First-principles data

1. methylated a-SiO₂ (SiOCH model) with 2.8 Si-CH₃ and 1.4 OH per nm², reaction O-[C3H9Si]* + Si2Cl6 → O-Si(SiCl3)Cl2* + [C3H9Si]Cl at a full inhibitor layer of (dimethylamino)trimethylsilane (bound by SiMe3(NMe2) + H* → SiC3H9* + C2H7N; 0.7 per nm²), A = 1.45 nm², P = 10 Pa: transition-state theory on optB88-vdW//r2SCAN+rVV10 (remark: not checked against measurements; an unconfirmed saddle; one patch of a glass that a learned potential made; the slab may have a lower form; with estimated vibrations) log10 of the rate constant of the reaction from the adsorbed state in s⁻¹ (400 °C) -6.1
2. amorphous Al2O3 with 7.2 OH per nm², reaction MoCl5 → MoCl4* + Cl* at a full inhibitor layer of 1-octanethiol (bound by OctSH + OH* → C8H17S* + H2O; 4.5 per nm²), less one molecule per cell,, 1.11 nm² cell, gas at 10 Pa: transition-state theory on rev-vdW-DF2//r2SCAN+rVV10 (remark: not checked against measurements; from a constrained structure, not a true saddle; one patch of a glass that a learned potential made; the slab has a lower form; with estimated vibrations) log10 of the rate constant of the reaction from the adsorbed state in s⁻¹ (400 °C) 2.4
3. clean W(110), reaction [C2H3O2]* + Zr(NMe2)4 → NMe2* + [C2H3O2]Zr(NMe2)3* (Zr(NMe2)4 = tetrakis(dimethylamido)zirconium) at a full inhibitor layer of acetic acid (bound by AcOH → C2H3O2* + ½ H2; 7.4 per nm²), less one molecule per cell,, A = 1.48 nm², P = 10 Pa: transition-state theory on optB88-vdW//r2SCAN+rVV10 (remark: not checked against measurements; from a constrained structure, not a true saddle; with estimated vibrations) log10 of the rate constant of the reaction from the adsorbed state in s⁻¹ (250 °C) -41.6
4. amorphous HfO2 with 6.7 OH per nm², reaction [C6H6N]* + MoO2Cl2 → Cl* + [C6H6N]MoO2Cl at a full inhibitor layer of aniline (bound by aniline + OH* → C6H6N* + H2O; 4.2 per nm²), less one molecule per cell,, 1.19 nm² cell, gas at 10 Pa: transition-state theory on rev-vdW-DF2//r2SCAN+rVV10 (remark: not checked against measurements; from a constrained structure, not a true saddle; one patch of a glass that a learned potential made; the constraint may raise the top; with estimated vibrations) log10 of the rate constant of the reaction from the adsorbed state in s⁻¹ (400 °C) 5.5
5. NH₂/NH-terminated amorphous Si₃N₄ (4.3 NH₂/nm², 4.3 NH/nm²), reaction Ru(chd)(CO)3 → RuC9H8O3(NH2)* (in which the surface's Si-N bond parts, with what it took from the surface in brackets; Ru(chd)(CO)3 = tricarbonyl(1,3-cyclohexadiene)ruthenium) at a full inhibitor layer of butanal (bound by butanal → C4H8O*; 0.9 per nm²), A = 1.16 nm², P = 10 Pa: transition-state theory on rev-vdW-DF2//r2SCAN+rVV10 (remark: not checked against measurements; its edge-sharing tetrahedra may be unusually reactive; one patch of a glass that a learned potential made; the slab has a lower form; with estimated vibrations) log10 of the rate constant of the reaction from the adsorbed state in s⁻¹ (250 °C) -0.7
6. AlN(0001) with 0.75 ML NH₂ + 0.25 ML NH₃ on the surface Al atoms, reaction N-H* + Ru(C6H6)(chd) → N-Ru(chd)(C6H6·H)* (Ru(C6H6)(chd) = (benzene)(1,3-cyclohexadiene)ruthenium), A = 1.00 nm², P = 10 Pa: transition-state theory on optB88-vdW//r2SCAN+rVV10 (remark: r2SCAN+rVV10 missed its lab check on sticking probabilities; a higher saddle may lie on the way; a lower path may exist; the polar slab has an unscreened field; with estimated vibrations) log10 of the rate constant of the reaction from the adsorbed state in s⁻¹ (250 °C) -19.6
7. clean Ru(0001), reaction [C6H17N2Si]* + RuCp2 → C5H5* + [C6H17N2Si]Ru(C5H5)* (RuCp2 = bis(cyclopentadienyl)ruthenium) at a full inhibitor layer of bis(dimethylamino)dimethylsilane (bound by SiMe2(NMe2)2 → SiC6H17N2* + ½ H2; 1.9 per nm²), A = 1.57 nm², P = 10 Pa: transition-state theory on optB88-vdW//r2SCAN+rVV10 (remark: not checked against measurements; an unconfirmed saddle; with estimated vibrations) log10 of the rate constant of the reaction from the adsorbed state in s⁻¹ (250 °C) -9.7
8. clean Mo(110), reaction [O]* + MoCl5 → Cl* + [O]MoCl4* at a full inhibitor layer of pivalic acid (bound by tBuCOOH → C5H9O* + O* + ½ H2; 2.6 per nm²), A = 1.54 nm², P = 10 Pa: transition-state theory on optB88-vdW//r2SCAN+rVV10 (remark: not checked against measurements; from a constrained structure, not a true saddle; the adsorbed precursor is ionized, so this holds only at about one per cell; the rate leaves out the wait in a deeper state, so may be far too fast; the top may be a constrained point on the way into the layer; with estimated vibrations) log10 of the rate constant of the reaction from the adsorbed state in s⁻¹ (400 °C) 9.0
9. bare Cu(111), reaction Ru(EtCp)(NC4H4) → Ru(NC4H4)* + EtCp* (Ru(EtCp)(NC4H4) = (ethylcyclopentadienyl)(pyrrolyl)ruthenium), 0.88 nm² cell, gas at 10 Pa: transition-state theory on rev-vdW-DF2//r2SCAN+rVV10 (remark: this method missed its lab check on sticking probabilities; a lower, reacted state exists; crowded by its periodic images; the saddle may be that of another motion; with estimated vibrations) log10 of the rate constant of the reaction from the adsorbed state in s⁻¹ (250 °C) -10.3